{"compound": "the reaction Al(CH3O)(CH3)2* → Al(CH3)2* + CH3O* on Al-terminated D023-ZrAl3(110)", "method": "harmonic transition-state theory on r2SCAN+rVV10//rev-vdW-DF2", "remark": "the same calculation in rev-vdW-DF2 missed its lab check on barriers", "log10 of the forward rate constant in s⁻¹ (200 °C)": 5.8, "log10 of the forward rate constant in s⁻¹ (300 °C)": 7.0, "log10 of the forward rate constant in s⁻¹ (400 °C)": 7.8, "log10 of the backward rate constant in s⁻¹ (300 °C, per site at unit coverages)": 8.1, "log10 of the reaction probability per collision from the gas (300 °C)": 0.0}